Calculated properties

amorphous gallium zinc oxide with an atomic Ga:Zn ratio of 1:2, Zn atom (bonded to 4 O; 3.41 Å from the defect) at an O vacancy holding two H (charge 0; as two H on metals; the missing O was bonded to 1 Ga and 3 Zn; nearest metals Zn at 1.6 Å, Ga at 1.9 Å, Zn at 1.9 Å, Zn at 3.0 Å and Zn at 3.2 Å) / r2SCAN (remark: not checked against measurements; a learned potential made the glass; with the core hole its sign may differ) / initial-state Zn 1s binding-energy shift (relative to its element's mean in the defect-free film) 0.09 eV / initial-state Zn 1s binding-energy shift (relative to the same atom without the defect) -0.06 eV
bare TiN(100), surface N atom (bonded to H and 5 Ti; level with the adsorbate-free surface's top heavy atom) beside reacted CF3COOH (split into C2F3O2 (on Ti) and H (on N)), coverage 0.86 per nm² / PBEsol ΔSCF on r2SCAN+rVV10 geometries (remark: its lab check passed, but had no case like this; other products may be lower) / core-level N 1s binding energy (from the Fermi level, calibrated to one measured line) 397.82 eV / core-level N 1s binding-energy shift (relative to the substrate's own line) 0.39 eV
the gas-phase dissociation CFClI2 → CFI2 + Cl / ωB97M-V//ωB97X-D3(BJ) (remark: not checked against measurements) / bond dissociation energy at 0 K 3.17 eV
amorphous indium gallium zinc oxide with an atomic ratio of In:Ga:Zn = 10:1:1, H atom (of a hydroxyl; nearest O at 0.976 and 1.89 Å; its O has Ga at 1.89 Å (which has 5 O), In at 2.18 Å (5 O)) at interstitial H (charge -1; as a hydroxyl; nearest metals Zn at 2.3 Å, Ga at 2.4 Å, In at 2.6 Å, In at 2.6 Å and In at 2.9 Å) / LAK on r2SCAN geometries (remark: such values missed their lab check, which had only other elements; a learned potential made the glass; it may ionize in a larger cell; metals trap two of the electrons, and in HSE06 such forms are almost never as stable as charge +1; includes a lasting rearrangement of the glass) / quadrupole coupling C_Q of ²H 0.257 MHz / field-gradient asymmetry η 0.09
pair of bare Cu(111) and, as its reference, amorphous SiO2 with 4.1 OH/nm², initial uptake of Hf(NO3)4 after the inhibitor butanethiol (100 Pa; a layer with a one-molecule gap in each cell wherever it stays), precursor pressure of 10 Pa / transition-state theory on optB88-vdW//r2SCAN+rVV10 (no better than guessing on published processes) (remark: r2SCAN+rVV10 missed its lab check on sticking probabilities; first steps on ideal surfaces, not a film's selectivity; one patch of a glass that a learned potential made; the limits are for a further step that takes 1 s or no time; the slab has a lower form; this approach missed its lab check on selectivity; uptake on Cu(111) is rough) / lower limit of log10 of the uptake rate on Cu(111) over that on SiO2 (150 °C) -17.7 / upper limit of log10 of the uptake rate on Cu(111) over that on SiO2 (150 °C) -16.2
the aqueous equilibrium [Au(NH3)(H2O)3]³⁺ ⇌ [Au(NH3)(OH)(H2O)2]²⁺ + H⁺ / r2SCAN-D4/SMD//B3LYP-D4 with no outer waters and a literature proton hydration energy (remark: the same calculation in ωB97M-V/SMD missed its lab check; the method's mean absolute error on like measurements is 4.0 log units) / pKa at 25 °C -16.7
the reaction SiH2I2* → SiHI2* + H* on Si-terminated tetragonal MoSi2(112) precovered with 16.9 Si per nm², 1.24 nm² cell / harmonic transition-state theory on optB88-vdW//rev-vdW-DF2 (remark: the same calculation in rev-vdW-DF2 missed its lab check on clean surfaces' barriers; the surface itself rearranges; the layer rearranges into a lower form than its reference; the layer has a lower arrangement that the search missed; counts from the reactant's rearranged layer; a lower path, on which other bonds change too, may exist) / log10 of the forward rate constant in s⁻¹ (200 °C) 10.1 / log10 of the forward rate constant in s⁻¹ (300 °C) 10.5 / log10 of the forward rate constant in s⁻¹ (400 °C) 10.9 / log10 of the backward rate constant in s⁻¹ (300 °C, per site at unit coverages) -1.0
the gas-phase dissociative ionization e⁻ + Co(CO)2(NO) → Co(CO)(NO) + CO⁺ + 2 e⁻ / PBE0-D3(BJ)//ωB97X-D3(BJ) (remark: not checked against measurements) / thermochemical threshold energy at 0 K 15.42 eV
monoclinic (P21/c) HfO2 with Mg on 3.12% of the cation sites and compensating vacancies on 1.56% of the O sites, clamped to the polar phase's (111) plane at -1% biaxial strain, in its own lowest orientation, one quasi-random Hf31MgO63 cell / PBEsol (remark: not checked against measurements; the monoclinic phase is strongly distorted) / mean static permittivity (at fixed strain) 22.1 / static permittivity normal to the film (at fixed strain, with its long axis at about 55° to the film's normal, its twofold axis at about 55° to the film's normal and the normal within its acute angle) 20.2 / mean optical permittivity 4.87 / lowest principal static permittivity (at fixed strain) 15.6 / middle principal static permittivity (at fixed strain) 21.2 / highest principal static permittivity (at fixed strain) 29.5
the fcc Cu(111) / MnP-type PdSi(010) junction, listed from the bottom up, matched at 24:4 surface cells, strained by up to 1.4%, each crystal's close-packed rows turned from the last one's by 5° / LAK + Landauer transport (remark: the same calculation in r2SCAN missed its lab check on sharp joins of pure metals; an idealized interface) / specific resistance 1.04 fΩ m² / mean electron reflection probability (incident from the lower Cu) 64.3 % / mean electron reflection probability (incident from the upper PdSi) 18.3 % / Landauer conductance per area 0.3973 ×10¹⁵ S/m²
Sr4Ti3O10 (Ruddlesden-Popper), (001) film clamped to the lattice of SrMoO3, space group Aea2, the ideal Ruddlesden-Popper cell's axes a ≤ b / r2SCAN+rVV10 (remark: not checked against measurements; its symmetry isn't settled) / lattice constant a 3.961 Å / lattice constant b 3.961 Å / lattice constant c 27.766 Å / volume per formula unit 217.82 Å³ / mean bond angle at the anions that join octahedra 175.0 degrees
substitutional fluorine impurity (F_O) in an amorphous oxide of In and Zn in the atomic ratio 1:1, replacing O that had bonds to Zn (1.95 and 2.08 Å) and In (2.07 and 2.14 Å), n-type limit (E_F at CBM), ½F2 and ½O2 reservoirs / HSE06 (relaxed in HSE06) (remark: a learned potential made the glass; not checked against measurements; one site in one model; the ion has left its site, so it's more like an interstitial near a neutral vacancy) / formation energy (charge -1) 1.61 eV
clean Si(001)-2×1 with rebonded SB steps, reaction SiCl2(g) → SiCl2* (addition to dangling bonds; the Si atom bridges the two sites) at the two atoms of the upper terrace's last dimer (bare Si and bare Si), 4.73 nm² cell / r2SCAN+rVV10 (remark: this method missed its lab check on barriers; no saddle was found; the steps were kept buckled, though a level form with spins is lower in some methods) / activation barrier (from the start of the path) 0.00 eV
Cu [Fm-3m], under [210] uniaxial tensile stress / r2SCAN / true tensile stress (at 10% tensile strain) 5.10 GPa
gaseous InMe3(py), name: trimethyl(pyridine)indium / PBE0-D3(BJ)//ωB97X-D3(BJ) (remark: not checked against measurements) / vertical ionization energy 7.92 eV / adiabatic ionization energy 7.01 eV / vertical electron affinity 0.14 eV / adiabatic electron affinity 0.60 eV / anion vertical detachment energy 0.86 eV
amorphous InGaZnO4 with 6.9 OH per nm², reaction O-H* + Si2Cl6 → O-Si(SiCl3)Cl2* + HCl (first ligand exchange; SiCl3 = trichlorosilyl), 1.16 nm² cell / transition-state theory on r2SCAN+rVV10 (remark: this method missed its lab check on barriers; a barrierless path may exist; a more strongly bound state lies off this path; one patch of a glass that a learned potential made; the products lie above the transition state) / log10 of the rate constant of crossing the barrier in s⁻¹ (from the adsorbed state, 100 °C) 7.6 / log10 of the rate constant of crossing the barrier in s⁻¹ (from the adsorbed state, 200 °C) 8.6 / log10 of the rate constant of crossing the barrier in s⁻¹ (from the adsorbed state, 300 °C) 9.3 / log10 of the rate constant of crossing the barrier in s⁻¹ (from the adsorbed state, 400 °C) 9.8
the reaction chain-C6* → 2 CCC* on Si-terminated MnP-type RhSi(011) (axes b < a < c), chain-C6: a chain of bare carbon atoms / rev-vdW-DF2 (remark: not checked against measurements) / reaction energy (each species adsorbed separately) 0.87 eV
amorphous indium gallium zinc oxide with an atomic ratio of In:Ga:Zn = 2:3:1, Ga atom (bonded to 4 O; 3.43 Å from the defect) at an O vacancy holding one H (charge +1; as H on metal; the missing O was bonded to 1 In, 2 Ga and 1 Zn; nearest metals Ga at 2.0 Å, Ga at 2.2 Å, Zn at 2.2 Å, In at 2.6 Å and Ga at 2.9 Å) / HSE06 on r2SCAN geometries (remark: such values missed their lab check; a learned potential made the glass; includes a lasting rearrangement of the glass; the sign means little, as η is near 1) / quadrupole coupling C_Q of ⁷¹Ga 12.6 MHz
Ca/Hf co-substituted wurtzite GaN with cation-site fractions of 25% Ca and 25% Hf, cell and ions relaxed to zero stress, one Ga24Ca12Hf12N48 SQS cell, single ferroelectric domain / LDA (remark: not checked against measurements) / piezoelectric constant e33 2.10 C/m² / piezoelectric constant e31 -0.58 C/m² / piezoelectric constant e15 -0.28 C/m² / piezoelectric constant e31,f of a clamped film -2.16 C/m²
amorphous indium gallium zinc oxide with an atomic ratio of In:Ga:Zn = 4:2:3, O atom (bonded to 3 In and 1 Ga; 3.02 Å from the defect) at interstitial H (charge -1; as H on metal; nearest metals In at 1.8 Å, In at 2.0 Å, Ga at 2.1 Å, In at 2.6 Å and In at 3.5 Å) / HSE06 on r2SCAN geometries (remark: such values missed their lab check; a learned potential made the glass; usually not the lowest form at this charge) / quadrupole coupling C_Q of ¹⁷O -2.70 MHz
amorphous SiO2 with an areal OH density of 4.1 groups/nm², reaction O-H* + Sn(NMe2)4 → O-Sn(NMe2)3* + HNMe2 (first ligand exchange), lateral cell area of 1.45 nm² / HSE06-D3(BJ)//r2SCAN+rVV10 (remark: r2SCAN+rVV10 missed its lab check on barriers; no saddle was found; one patch of a glass that a learned potential made; the barrier from the intact adsorbed state is unknown) / overall barrier (largest rise from any state to a later one, desorption included) 0.34 eV
aqueous cleavage of the Sn-O bond of Sn(OH)3-OGa(OH)2(H2O) (a cluster model of an oxide of In, Ga, Zn or Sn, such as IGZO or ITO) by HF, pathway with the entering group first bound to the metal, at 1 M etchant with 3 more explicit waters / ωB97M-V/SMD//B3LYP-D4 (remark: this method missed its lab check; the change with temperature is unreliable; the metal has fewer neighbors than in many solids, so may react far more easily than its film; the metal may hold too few waters; ωB97M-V's barriers on metals are below measured ones; forms with a further bridge, which can be much lower, were left out) / Gibbs energy barrier at 80 °C (largest rise from the reactants or any minimum reached first) 53.8 kJ/mol / log10 of the Eyring rate per bond in s⁻¹ (80 °C, 1 mol/L of etchant) 4.9
gas-phase dissociative ionization e⁻ + SiH3(StBu) → SiH2(StBu) + H⁺ + 2 e⁻ / ωB97M-V//ωB97X-D3(BJ) (remark: not checked against measurements) / thermochemical threshold energy at 0 K 17.26 eV
the reaction CH3NH* → CH3N* + H* on Si-terminated NbSi2(10-12) / harmonic transition-state theory on rev-vdW-DF2 (remark: this method missed its lab check on barriers) / log10 of the forward rate constant in s⁻¹ (200 °C) 3.0 / log10 of the forward rate constant in s⁻¹ (300 °C) 4.9 / log10 of the forward rate constant in s⁻¹ (400 °C) 6.2 / log10 of the backward rate constant in s⁻¹ (300 °C, per site at unit coverages) 2.2